DFT results

HCN adsorbed on Al/Cu-terminated η2-CuAl(001) (axes b < c < a) / detailed balance with unit sticking on r2SCAN+rVV10//rev-vdW-DF2 (remark: the same calculation in rev-vdW-DF2 missed its lab check on binding energies) / log10(k_des/s⁻¹) at 200 °C: 2.6 / log10(k_des/s⁻¹) at 300 °C: 5.0 / log10(k_des/s⁻¹) at 400 °C: 6.7
CF3CHO adsorbed on Rh(100) / detailed balance with unit sticking on optB88-vdW//rev-vdW-DF2 (remark: the same calculation in rev-vdW-DF2 missed its lab check on binding energies) / log10(k_des/s⁻¹) at 200 °C: 2.4 / log10(k_des/s⁻¹) at 300 °C: 5.1 / log10(k_des/s⁻¹) at 400 °C: 7.0
AlBr2Cl adsorbed on Al-terminated D023-ZrAl3(110) / detailed balance with unit sticking on RPBE//rev-vdW-DF2 (remark: the same calculation in rev-vdW-DF2 missed its lab check on binding energies) / log10(k_des/s⁻¹) at 200 °C: 2.7 / log10(k_des/s⁻¹) at 300 °C: 5.2 / log10(k_des/s⁻¹) at 400 °C: 6.9
CH3CHNCH3(ads) on CoSi2(110) with Co/Si termination / detailed balance with unit sticking on r2SCAN+rVV10//rev-vdW-DF2 (remark: the same calculation in rev-vdW-DF2 missed its lab check on binding energies) / log10(k_des/s⁻¹) at 200 °C: -1.1 / log10(k_des/s⁻¹) at 300 °C: 2.2 / log10(k_des/s⁻¹) at 400 °C: 4.4